DFT results

compound, space group, system, functional, remark, surface energy [J/m2]
ZrTiGe2, "P-6m2, no. 187", "(11-20)-oriented surface, 5.9 Å film", PET-OMat-S (machine-learned potential), -, 1.6
TiNbSi4, Amm2, "(010) surface, 3.5 Å film", DFT-PBEsol, -, 2.3
MgSiO3 ilmenite, -, "(0001)-oriented surface, 18.3 Å film", SevenNet-l3i5 (machine-learned potential), -, 1.0
trigonal Te, "P3121, no. 152", "(10-11)-oriented surface, 15.8 Å film", rSCAN, doubtful: it includes the strain energy of another functional's geometry, 0.3
In2AlPAs2, "P3m1, no. 156", "(11-20)-oriented surface, 6.3 Å film", DFT-PBE, -, 0.6
FeB-type TiSi, -, "(100)-oriented surface, 9.8 Å film", SevenNet-l3i5 (machine-learned potential), -, 2.4
NbMo2CN2, P3m1, "(11-20) surface, 4.4 Å film", PET-OMAD-S (machine-learned potential), -, 2.8
Si3C, Pmn21, "(100) surface, 8.4 Å film", DFT (r2SCAN), doubtful: it includes the strain energy of another functional's geometry, 1.4